Simulation summary

## cubic BAs, substitutional W on the B site, under the most favourable growth conditions for the dopant, Δμ_W = -0.61 eV and Δμ_B = -0.24 eV relative to the elemental phases
r²SCAN with HSE06 band edges results
remark: not checked against measurements
defect formation energy at the valence band maximum (q = +1): 5.38 eV
defect formation energy at the valence band maximum (q = 0): 5.99 eV
defect formation energy at the valence band maximum (q = -1): 7.11 eV
defect formation energy at the valence band maximum (q = -2): 8.93 eV
formation energy with the Fermi level at midgap: 5.99 eV

## sapphire (Al2O3), interstitial Si atom, dopant-favourable growth limit, μ_Si − μ_Si(elemental) = 0 eV
r²SCAN with HSE06 band edges results
remark: a lower state may be missing; not converged with the cell's size; not checked against measurements
defect formation energy at the valence band maximum (q = -1): 18.70 eV

## β-Si3N4, substitutional La on the Si site, under the most favourable growth conditions for the dopant, Δμ_La = -3.25 eV and Δμ_Si = -1.6 eV relative to the elemental phases
r²SCAN with HSE06 band edges results
remark: not converged with the cell's size; not checked against measurements
defect formation energy at the valence band maximum (q = 0): 5.98 eV
defect formation energy at the valence band maximum (q = -1): 7.97 eV
formation energy with the Fermi level at midgap: 5.09 eV

## zincblende ZnSe (F-43m), substitutional Au on the Zn site, under the most favourable growth conditions for the dopant, Δμ_Au = 0 eV and Δμ_Zn = -1.44 eV relative to the elemental phases
r²SCAN with HSE06 band edges + a polaron self-interaction correction results
remark: not checked against measurements
defect formation energy at the valence band maximum (q = 0): 1.16 eV

## BN (F-43m), interstitial Ti atom, atoms exchanged with reservoirs of the pure elements
HSE results
remark: a lower state may be missing; not converged with the cell's size; a hybrid suits this metal reservoir poorly; not checked against measurements
defect formation energy at the valence band maximum (q = 0): 15.51 eV
defect formation energy at the valence band maximum (q = -1): 20.77 eV

## HfZrO4 (P21), C on Zr's site, an ordered alloy, in the growth that favours it most, with chemical potentials relative to the elements of -1.89 eV for C and -9.04 eV for Zr
r²SCAN with HSE06 band edges results
remark: an unsure finite-size correction; not checked against measurements
defect formation energy at the valence band maximum (q = -4): 20.24 eV

## Cu2O (Pn-3m), interstitial Cl, in the growth that favours it most, with chemical potentials relative to the elements of -1.21 eV for Cl
r²SCAN with HSE06 band edges results
remark: a lower state may be missing; not checked against measurements
defect formation energy at the valence band maximum (q = 0): 1.89 eV
defect formation energy at the valence band maximum (q = -1): 3.14 eV
formation energy with the Fermi level at midgap: 1.89 eV

## 2H-MoS2 (P63/mmc), Ni on Mo's site, in the growth that favours it most, with chemical potentials relative to the elements of -0.71 eV for Ni and -2.27 eV for Mo
r²SCAN+rVV10 with HSE06 band edges results
remark: not checked against measurements
defect formation energy at the valence band maximum (q = +1): 3.09 eV
defect formation energy at the valence band maximum (q = 0): 3.14 eV

## wurtzite AlN, substitutional Li on the Al site, under the most favourable growth conditions for the dopant, Δμ_Li = -0.56 eV and Δμ_Al = -2.23 eV relative to the elemental phases
r²SCAN with HSE06 band edges results
remark: an unsure finite-size correction; not checked against measurements
defect formation energy at the valence band maximum (q = +4): 4.13 eV

## LiNbO3-type TaLiO3, substitutional N on the O site, under the most favourable growth conditions for the dopant, Δμ_N = -1.03 eV and Δμ_O = -3.8 eV relative to the elemental phases
r²SCAN with HSE06 band edges results
remark: an unsure finite-size correction; not checked against measurements
defect formation energy at the valence band maximum (q = +5): -7.28 eV

## 2H-WSe2 (P63/mmc), Be on W's site, in the growth that favours it most, with chemical potentials relative to the elements of -1.88 eV for Be and -1.83 eV for W
r²SCAN+rVV10 with HSE06 band edges results
remark: a lower state may be missing; not checked against measurements
defect formation energy at the valence band maximum (q = -1): 4.40 eV
defect formation energy at the valence band maximum (q = -2): 5.38 eV
formation energy with the Fermi level at midgap: 3.65 eV

## Al3YN4 (Cm), substitutional C on the N site, ordered alloy, lattice site 2a, coordination shell Al ×2, Y ×2 at avg. 1.99 Å, best-case growth for forming this defect, Δμ(C) = 0 eV, Δμ(N) = -2.67 eV w.r.t. the pure elements
r²SCAN with HSE06 band edges results
remark: the host itself is unstable; the chemical potentials are unsure; an unsure finite-size correction; not checked against measurements
defect formation energy at the valence band maximum (q = +3): -2.62 eV

## zincblende GaP (F-43m), interstitial Zn atom, dopant-favourable growth limit, μ_Zn − μ_Zn(elemental) = 0 eV
r²SCAN with HSE06 band edges results
remark: a lower state may be missing; not checked against measurements
defect formation energy at the valence band maximum (q = +2): 0.72 eV
defect formation energy at the valence band maximum (q = -2): 8.23 eV

## C (Fd-3m), interstitial Co, in the growth that favours it most, with chemical potentials relative to the elements of 0 eV for Co
r²SCAN with HSE06 band edges results
remark: a lower state may be missing; an unsure finite-size correction; not checked against measurements
defect formation energy at the valence band maximum (q = +2): 13.27 eV

## rhombohedral TiBaO3, substitutional C on the Ba site, under the most favourable growth conditions for the dopant, Δμ_C = 0 eV and Δμ_Ba = -4.23 eV relative to the elemental phases
r²SCAN with HSE06 band edges results
remark: not checked against measurements
defect formation energy at the valence band maximum (q = +2): -1.85 eV
defect formation energy at the valence band maximum (q = 0): 4.79 eV
formation energy with the Fermi level at midgap: 2.11 eV

## alpha-GeSe (Pnma), substitutional S on the Se site, under the most favourable growth conditions for the dopant, Δμ_S = -0.6 eV and Δμ_Se = -0.45 eV relative to the elemental phases
r²SCAN+rVV10 with HSE06 band edges results
remark: not checked against measurements
defect formation energy at the valence band maximum (q = 0): 0.05 eV
formation energy with the Fermi level at midgap: 0.05 eV

## 2H-WS2 (P6_3/mmc), interstitial K atom, dopant-favourable growth limit, μ_K − μ_K(elemental) = -1.25 eV
r²SCAN+rVV10 with HSE06 band edges + a hydrogenic model with r²SCAN's band mass results
remark: a lower state may be missing; not converged with the cell's size; not checked against measurements
defect formation energy at the valence band maximum (q = 0): 3.14 eV

## Al5Y3O12 garnet, substitutional Ga on the Y site, under the most favourable growth conditions for the dopant, Δμ_Ga = -3.63 eV and Δμ_Y = -8.43 eV relative to the elemental phases
r²SCAN with HSE06 band edges + a polaron self-interaction correction results
remark: not checked against measurements
defect formation energy at the valence band maximum (q = +1): 0.34 eV

## ordered Sc0.125Al0.875N (Cm), substitutional Be on the Sc site, ordered alloy, at the chemical-potential limit that minimizes the defect formation energy, μ_Be = -1.33 eV and μ_Sc = -3.33 eV referenced to the elements
r²SCAN with HSE06 band edges results
remark: the host itself is unstable; the chemical potentials are unsure; not checked against measurements
defect formation energy at the valence band maximum (q = +1): 1.24 eV
defect formation energy at the valence band maximum (q = -1): 2.43 eV
formation energy with the Fermi level at midgap: -0.25 eV

## tetragonal PbTiO3 (P4mm), interstitial Ru, with the pure elements as reservoirs
HSE results
remark: a lower state may be missing; a hybrid suits this metal reservoir poorly; not checked against measurements
defect formation energy at the valence band maximum (q = 0): 2.78 eV

## CaF2 (Fm-3m), substitutional P on the F site, atoms exchanged with reservoirs of the pure elements
HSE results
remark: an unsure finite-size correction; not checked against measurements
defect formation energy at the valence band maximum (q = +6): -11.03 eV

## anatase TiO2 (I41/amd), interstitial K, in the growth that favours it most, with chemical potentials relative to the elements of -1.66 eV for K
r²SCAN with HSE06 band edges results
remark: a lower state may be missing; not checked against measurements
defect formation energy at the valence band maximum (q = +1): 1.09 eV
formation energy with the Fermi level at midgap: 2.91 eV

## zincblende CdS (F-43m), interstitial Zn atom, dopant-favourable growth limit, μ_Zn − μ_Zn(elemental) = -0.35 eV
r²SCAN with HSE06 band edges results
remark: a lower state may be missing; not checked against measurements
defect formation energy at the valence band maximum (q = +2): -1.75 eV
formation energy with the Fermi level at midgap: 0.36 eV

## GaInZnO4 (R3m), substitutional Ta on the In site, under the most favourable growth conditions for the dopant, Δμ_Ta = -3.48 eV and Δμ_In = -0.02 eV relative to the elemental phases
r²SCAN with HSE06 band edges results
remark: not checked against measurements
defect formation energy at the valence band maximum (q = +2): -4.52 eV
formation energy with the Fermi level at midgap: -1.49 eV